Calculated properties

r²SCAN gives Sr2ZnF6 in Cmce, No. 64 a cell volume per atom of 14.0 A^3/atom.